First-principles data

We ran vdW-DF3-opt2 on KNa2RbSe2 (P4mm) (remark: doubtful) and found that its directional harmonic mean hole mass ⟨1/mh*⟩⁻¹ is 1.205 m_0.
We ran PBEsol on MgZn3Si4N8 (C2) (remark: doubtful: it relaxed to a cell whose proportions differ from the given one's by over 8%) and found that its directional harmonic mean hole mass ⟨1/mh*⟩⁻¹ is 1.467 m_0 and its energy of mixing ΔE_mix (reference states: ZnSiN2 and MgSiN2, both in space group I-42d) is -1.312 meV/atom.
We ran r²SCAN on In3Al2P4Sb (R3m) and found that its directional harmonic mean hole mass ⟨1/mh*⟩⁻¹ is 0.267 m_0.
We ran PBEsol+D3 on CsClF6 (R-3m) (remark: doubtful) and found that its directional harmonic mean hole mass ⟨1/mh*⟩⁻¹ is 6.438 m_0.
When PbS2SeSn2 (Cmc2_1) is calculated with r²SCAN, the directional harmonic mean hole mass ⟨1/mh*⟩⁻¹ is 0.387 m_0.
When a two-dimensional structure of BiGeSbTe4 (C2/m) (thickness 1 layer) is calculated with r2SCAN+rVV10, the directional harmonic mean hole mass ⟨1/mh*⟩⁻¹ is 0.457 m_0.
We ran r²SCAN on Cd5S3Te2 (Imm2) and found that its directional harmonic mean hole mass ⟨1/mh*⟩⁻¹ is 0.459 m_0.
We ran r²SCAN on BaMgO2 (P4/nmm) (remark: doubtful) and found that its directional harmonic mean hole mass ⟨1/mh*⟩⁻¹ is 1.546 m_0.
When ZnGe2O5 (C2/c) is calculated with PBEsol (remark: doubtful), the directional harmonic mean hole mass ⟨1/mh*⟩⁻¹ is 2.376 m_0.
We ran r²SCAN on GeOSe2Sr (P2_12_12_1) and found that its directional harmonic mean hole mass ⟨1/mh*⟩⁻¹ is 0.792 m_0.
When Pb4S3Se2Sn (Cm) is calculated with vdW-DF-cx, the directional harmonic mean hole mass ⟨1/mh*⟩⁻¹ is 0.205 m_0.
We ran r2SCAN+D3(BJ)-ATM on Cd6S5Se (C222) and found that its directional harmonic mean hole mass ⟨1/mh*⟩⁻¹ is 0.332 m_0.